formula	symmetry	case	method	result	observed
InAl3N4	Pm	-	GLLB-SC	electron band mass 0.27 mₑ	-
G-phase Mg6Ni16Si7	-	-	DFT-PBE	maximum site-projected spin moment 0.000 μ_B	-
NbWO4	Cmmm	-1.5% uniaxial deformation along [100]	DFT-PBEsol	atomic volume 11 Å3/atom	-
Co3Au3Sn2	R3m	P = 2 GPa	DFT (LDA)	net magnetic moment μ 0.4 Bohr magnetons per atom	-
MoRu	P-3m1	-	PET-OMat-S (machine-learned potential)	atomic volume 15 Å3/atom	-
ordered ScTa0.5Nb0.5O4	I-4	-	MACE-MPA-0+D3(BJ) (machine-learned potential)	atomic volume 11 Å3/atom	-
SnSeN2S	I-4m2	+2% uniaxial deformation along [110]	DFT-PBEsol	E(ε) − E(0) 2.043 meV/atom; longitudinal stress in uniaxial tension (+) or compression (−) 2.333 GPa	-
bromargyrite (silver bromide)	-	P = 1.5 GPa	DFT (r2SCAN)	melting point 612.9 K	AgBr (rock-salt, Fm-3m) at ambient pressure: melting point = 434 °C
CsYZr2O6	P4/mmm	-	DFT-PBE	enthalpy of formation -3.0 eV atom⁻¹	-
Sr2TiNbO6	P4/mmm	+2.4% uniaxial strain along [001], other dimensions held	PET-MAD-S 1.6 (machine-learned potential)	E(ε) − E(0) 6.793 meV/atom; longitudinal stress in uniaxial tension (+) or compression (−) 6.991 GPa	-
ordered Si0.5Ge0.5	Pmma	+1.8% shear, axes [010] and [100]	DFT-PBEsol	calculated minimum direct band gap 0.447 eV	-
ordered In0.5Ga0.125Sc0.375N	P3m1	-	PET-OMAD-S (machine-learned potential)	enthalpy of formation -0.7 eV atom⁻¹	-
SnHf5N8	R-3m	-1% isotropic strain within the (0001) plane	DFT-PBE	atomic volume 13 Å3/atom	-
paraelectric lithium niobate	-	-0.5% isotropic strain within the (0001) plane	PET-MAD-S 1.6 (machine-learned potential)	E(ε) − E(0) 0.455 meV/atom; average of the two in-plane principal stresses (tension taken as positive) -1.393 GPa	-
alumina	Pna2_1	+1% isotropic strain within the (001) plane	rigid-ion Morse (force field)	E(ε) − E(0) 2.443 meV/atom; average of the two in-plane principal stresses (tension taken as positive) 4.450 GPa	-
AlGeSiO6	P2	-	MACE-MPA-0 (machine-learned potential)	atomic volume 16 Å3/atom	-